crystal, space group, method, remark, result
Ti3Re2Ni, P-3m1, r²SCAN, the magnetic order is undecided, net moment 0.03 μB/atom
Ba4ThTi3O12 (barium thorium titanium oxide), "R3m, No. 160", PBEsol, -, calculated band gap 3.21 eV
NiAs-type chromium(II) telluride, -, r²SCAN+rVV10, -, energy of formation -0.36 eV/atom
Th2Tc3Ga intermetallic, "Cmcm, No. 63", anisotropic Eliashberg theory in PBEsol, -, superconducting temperature by anisotropic Eliashberg theory 6.7 K
LaPdPb, P-62m, r²SCAN, -, energy of formation -0.86 eV/atom
AlSiSe3, "R-3, No. 148", r²SCAN+rVV10, -, density-of-states mass of the electrons 0.20 mₑ; electron mass in the lightest direction 0.16 mₑ; electron mass in the heaviest direction 0.38 mₑ; electrons' distance to the next band at their edge 1.00 eV; density-of-states mass of the holes 2.83 mₑ; hole mass in the lightest direction 0.84 mₑ
Mg2Ni3Si, R-3m, r²SCAN, -, "lowest plasma frequency of any direction 2.81 eV; highest plasma frequency of any direction 5.15 eV; root-mean-square Fermi velocity 4.37 10⁵ m/s; resistivity times mean free path 16.7 10⁻¹⁶ Ω m²; resistivity times mean free path, along the best axis 9.5 10⁻¹⁶ Ω m²; resistivity times mean free path, along the worst axis 26.8 10⁻¹⁶ Ω m²"
CaY4Ge3 (calcium yttrium germanide), "P-31m, No. 162", r²SCAN, -, volume 25.5 Å³/atom